r2SCAN+rVV10 predicts that C11H9F2N5OS (space group P-1) has an electrons per atom (filled shells, C 2p) of 2.5, a band centre from the valence band top (filled shells, C 2p) of -5.54 eV, an electrons per atom (filled shells, H 1s) of 0.6, a band centre from the valence band top (filled shells, H 1s) of -6.27 eV, an electrons per atom (filled shells, O 2p) of 4.6 and a band centre from the valence band top (filled shells, O 2p) of -4.18 eV.

DFT (r2SCAN) gives PbCaRb2F6 (space group Fm-3m) an electrons per atom (filled shells, Rb 4p) of 6.0, a band centre from the valence band top (filled shells, Rb 4p) of -9.47 eV, an electrons per atom (filled shells, Pb 6s) of 1.9, a band centre from the valence band top (filled shells, Pb 6s) of -4.36 eV, an electrons per atom (filled shells, Pb 6p) of 0.7 and a band centre from the valence band top (filled shells, Pb 6p) of -3.60 eV.